When Co_2 on tetragonal W2N (β-Mo2N type), clean (001) surface (minimum-energy geometry found, adsorbate–surface reaction allowed) is calculated with r²SCAN+rVV10 (remark: this method missed its lab check; it reacts with the surface, and a lower structure may well be missing; the slab's magnetism may be an artefact; the surface is metastable, as it has a lower form), the average adatom–adatom binding energy per atom of the cluster, isolated-adatom reference (positive = attractive) is -0.09 eV and the Eb = (E_slab + n E_atom − E_cluster/slab)/n is 4.96 eV.
We ran ωB97M-V//ωB97X-D3(BJ) on gaseous BuPO3H2 (name: butylphosphonic acid) (remark: not checked against measurements; more diffuse functions might bind the anion more; the ion is at best metastable) and found that its EA_adiab is -0.40 eV and its VDE (anion) is 0.00 eV.
When Mo diffusion by exchange with a vacancy in cubic Al3Sc in Pm-3m, No. 221 (Al sublattice, paired with V_Al, rich limits at the elemental references or the onset of spontaneous vacancy formation, other compounds not considered) is calculated with PBEsol on r²SCAN geometries (remark: the same calculation in r2SCAN missed its lab check; diffusion in real samples may be far faster), the diffusion activation energy at the equilibrium vacancy concentration under Al-rich conditions is 3.39 eV and the diffusion activation energy at the equilibrium vacancy concentration under Sc-rich conditions is 2.76 eV.
When the etch step (*O)3SiF + PF5(g) → (*O)2SiF2 + *OPF4 (PF5 breaking the Si-O back bond) on SiO2(101) surface in the α-cristobalite phase with a silanol number of 4.9 OH/nm² (single silanols) (cell area 1.63 nm²) is calculated with r²SCAN+rVV10, the calculated HOMO–LUMO gap of the thin slab before the step, including surface states is 6.68 eV, the calculated thin-slab bandgap (transition state, surface states included) is 6.53 eV and the calculated band gap of the thin slab with adsorbed products, including surface states is 6.69 eV.
We ran DFT-r2SCAN on a Sn-for-Ga substitution (Sn_Ga) in GaAs (charge +1, atom: Ga with 4 As at 2.44 to 2.47 Å, 4.1 Å from the defect) and found that its net Bader charge on Ga in the ground state is 0.67 e and its Ga Bader charge variation ΔQ with respect to the perfect lattice is 0.00 e.
We ran PBEsol on r²SCAN+rVV10 geometries on a free-standing HfO2 slab (parent phase: tetragonal P42/nmc, orientation: (101), cation layers: 2) (indexed using lattice constants 3.6 × 3.6 × 5.2 Å, uncoated, variable-cell relaxation in plane, as-cut area basis) (remark: not checked against measurements) and found that its parent-crystal ΔE vs. bulk monoclinic (P21/c) is 134.8 meV per cation.
When an In atom (bonded to 6 O; to 4 O without the defect; 2.75 Å from the defect) at interstitial H (charge -1; as a hydroxyl; nearest metals In at 2.6 Å, In at 2.6 Å, In at 2.8 Å, In at 2.9 Å and In at 3.0 Å) in amorphous In2O3 is calculated with DFT-r2SCAN (remark: not checked against measurements; a learned potential made the glass; it may ionize in a larger cell; metals trap two of the electrons, and in HSE06 such forms are almost never as stable as charge +1; includes a lasting rearrangement of the glass; without the cell's charged background, about 0.2 eV higher per unit of positive charge; with the core hole its sign may differ), the initial-state chemical shift of the In 1s binding energy from its mean in the defect-free film is 0.29 eV and the In 1s BE shift (initial state only, same atom, defective minus pristine) is -0.07 eV.
We ran LC-ωPBE-D3(BJ)/SMD//B3LYP-D4 with no outer waters and a literature proton hydration energy on the aqueous half-reaction [Co(OH)2(H2O)4]⁺ + e⁻ ⇌ [Co(OH)2(H2O)4] (remark: the same calculation in ωB97M-V/SMD missed its lab check; the method's mean absolute error on like measurements is 0.44 V) and found that its standard reduction potential vs. SHE is 1.08 V.